Simulation summary

scalar-relativistic r²SCAN run on two-atom system of uncharged Si and Ge in free space, ΔE = E_pair − ΣE_atom, lowest electronic state identified (remark: not checked against measurements) finished: interaction energy (0.2 Å apart) = 8528.5 eV, interaction energy (0.25 Å apart) = 5338.7 eV, interaction energy (0.3 Å apart) = 3481.7 eV, interaction energy (0.35 Å apart) = 2346.6 eV, interaction energy (0.4 Å apart) = 1641.2 eV, interaction energy (0.45 Å apart) = 1189.8 eV
GGA-PBEsol run on adsorbate-free Si(001)-(2x1), band of the twist of SiH2 bonded to two Ge (one mode per cell) at the reacting site after the step SiH2(g) → SiH2* (at neighbouring atoms of two dimers in one row (bare Ge and bare Ge)), A_cell = 2.4 nm² (remark: not checked against measurements; the product may have lower forms; rough, from few k-points) finished: infrared intensity (per cell, summed over both in-plane directions) = 5.7 km/mol
harmonic transition-state theory on optB88-vdW//rev-vdW-DF2 run on CNC(CH2)NC(a) → CNCNC(a) + CH2(a) on the nickel (111) surface (remark: the same calculation in rev-vdW-DF2 missed its lab check on barriers) finished: log10 of the forward rate constant in s⁻¹ (200 °C) = -7.3, log10 of the forward rate constant in s⁻¹ (300 °C) = -3.9, log10 of the forward rate constant in s⁻¹ (400 °C) = -1.4, log10 of the backward rate constant in s⁻¹ (300 °C, per site at unit coverages) = 9.5
LAK on r²SCAN geometries run on low-density non-crystalline InGaZnO4 (mass density 5.53 g/cm³), O atom (of a hydroxyl; neighbours In at 2.10 Å (which has 6 O), In at 2.23 Å (4 O); H at 0.974 Å; 0.97 Å from the defect) at interstitial H (charge -1; as a hydroxyl; nearest metals In at 2.6 Å, In at 2.7 Å, In at 2.9 Å, Ga at 3.1 Å and In at 3.3 Å) (remark: such values missed their lab check; a learned potential made the glass; metals trap two of the electrons, and in HSE06 such forms are almost never as stable as charge +1; the sign means little, as η is near 1) finished: quadrupole coupling C_Q of ¹⁷O = -5.89 MHz, field-gradient asymmetry η = 0.90
transition-state theory on optB88-vdW//r²SCAN+rVV10 run on amorphous SiO2 with 4.1×10¹⁴ OH/cm², reaction O-[C6H15Si]* + Ru(EtCp)2 → O-Ru(EtCp)* + [C6H15Si]EtCp (Ru(EtCp)2 = bis(ethylcyclopentadienyl)ruthenium) at a full inhibitor layer of butyl(dimethylamino)dimethylsilane (bound by SiMe2(nBu)(NMe2) + H* → SiC6H15* + C2H7N; 2.1 per nm²), less one molecule per cell,, 1.45 nm² slab cell, gas phase at 10 Pa (remark: not checked against measurements; a higher saddle may lie on the way; from a constrained structure, not a true saddle; one patch of a glass that a learned potential made; the slab has a lower form; with estimated vibrations) finished: log10 of the net rate per site in s⁻¹, ignoring competing reactions (150 °C) = -37.0, log10 of the net rate per site in s⁻¹, ignoring competing reactions (250 °C) = -28.9, log10 of the net rate per site in s⁻¹, ignoring competing reactions (350 °C) = -24.6
scalar-relativistic MP2 run on an isolated pair of neutral Si and As atoms, lowest electronic state found, relative to the separate atoms (remark: not checked against measurements) finished: interaction energy (1.8 Å apart) = -1.897 eV, interaction energy (2 Å apart) = -3.071 eV
RPBE on PBEsol geometries run on Ir [Fm-3m], Ir-site Hf impurity at the edge dislocation (b = 1/2⟨110⟩), b = 1/2⟨110⟩, ξ ∥ ⟨112⟩, (111) glide plane, defect repeated periodically every 9.4 Å along the line (remark: the same calculation in r2SCAN missed its lab check in other metals) finished: binding energy to the dislocation (positive if they attract) = 0.98 eV
PBEsol on r²SCAN geometries run on Pt [Fm-3m], In_Pt at the unstable stacking fault along the 1/6[11-2] slip path on (111) (remark: not checked against measurements) finished: segregation energy (on the site nearest the fault plane, negative if bound) = -0.129 eV
B2GP-PLYP-D3(BJ)//ωB97X-D3(BJ) run on dissociative electron attachment to gas-phase Ru(OH)3 forming OH⁻ and Ru(OH)2 (remark: not checked against measurements) finished: thermochemical threshold energy at 0 K = 1.30 eV
scalar-relativistic r²SCAN run on two-atom system of uncharged Au and Pb in free space, lowest state identified, spin-unrestricted SCF finished: expectation value of S² (1.6 Å apart) = 0.75, expectation value of S² (1.8 Å apart) = 0.75, expectation value of S² (2 Å apart) = 0.75, expectation value of S² (2.2 Å apart) = 0.75, expectation value of S² (2.4 Å apart) = 0.75
ωB97M-V/C-PCM//B3LYP-D4 run on the aqueous cleavage of the Si-Si bond of SiF2-Si on an edge of a ten-atom cage cut from silicon and capped with H, as on a (100) face (a cluster model of silicon) by HF2⁻, 3 further explicit waters, etchant at 1 mol/L, associative path (remark: this method missed its lab check; rough, as its top isn't a saddle) finished: Gibbs energy barrier at 25 °C (largest rise from the reactants or any minimum reached first) = 42.0 kJ/mol, log10 of the Eyring rate per bond in s⁻¹ (25 °C, 1 mol/L of etchant) = 5.4
DFT-LDA run on 5-layer stack of MoS2 in AbA CaC AbA CaC AcA stacking, stacking sequence read from the bottom up, capital letters denote anions (remark: not checked against measurements; the LDA lacks long-range dispersion) finished: interlayer binding energy (per interface) = 12.65 meV/Å²
rev-vdW-DF2 run on *SiHOCH3 → *SiOCH3 + *H on NbSi2(10-12) (Si-terminated) (remark: this method missed its lab check; the surface itself rearranges) finished: activation barrier from the adsorbed reactant = 0.09 eV
RPBE run on Ir cluster with 4 atoms on Ru(0001), non-reacted adsorption configuration (remark: the same calculation in r2SCAN+rVV10 missed its lab check; a larger cell may hold a lower, longer shape) finished: energy of the heaped or upright form less the flat-lying form = 0.89 eV
harmonic transition-state theory on optB88-vdW//rev-vdW-DF2 run on reaction Al(MeCp)* → Al* + (MeCp)* on Al/Sc-terminated Al3Sc(111) (remark: the same calculation in rev-vdW-DF2 missed its lab check on barriers; DFT didn't follow the whole path) finished: log10 of the forward rate constant in s⁻¹ (200 °C) = 8.6, log10 of the forward rate constant in s⁻¹ (300 °C) = 9.1, log10 of the forward rate constant in s⁻¹ (400 °C) = 9.5, log10 of the backward rate constant in s⁻¹ (300 °C, per site at unit coverages) = 5.8, log10 of the reaction probability per collision from the gas (300 °C) = 0.0
rev-vdW-DF2 run on MoCl4 adsorbed on the Mo (321) facet (remark: some starts fell apart, so it may be short-lived) finished: zero-point energy change on adsorption = 0.01 eV, net Bader charge on the adsorbate = -1.64 e, work function change on adsorption (one adsorbate per 1.11 nm²) = 0.09 eV, highest harmonic wavenumber of the adsorbate = 254 cm-1